DFT results

GaCo4Fe3 (#229) by r2SCAN meta-GGA => resistivity times mean free path 16.3 10⁻¹⁶ Ω m², resistivity times mean free path, along the best axis 16.3 10⁻¹⁶ Ω m², resistivity times mean free path, along the worst axis 16.3 10⁻¹⁶ Ω m², spin polarisation of the current, negative for the minority spin 94 %
Ir4NdCsSi4 (#123) by r2SCAN meta-GGA => resistivity times mean free path 25.7 10⁻¹⁶ Ω m², resistivity times mean free path, along the best axis 18.3 10⁻¹⁶ Ω m², resistivity times mean free path, along the worst axis 125.7 10⁻¹⁶ Ω m², spin polarisation of the current, negative for the minority spin 0.00 %